beta-Ga2O3 (C2/m), As migration by the interstitial mechanism, path: the lowest for long-range travel along one line, charge +3 by DFT-HSE06 (remark: a rival form or path lies close; not checked against measurements) → migration volume (positive if pressure raises the barrier) -7.2 Å³, slope of the migration barrier with tensile biaxial strain in the (001) plane 376 meV/%, slope of the migration barrier with tensile strain under uniaxial stress along [100] 115 meV/%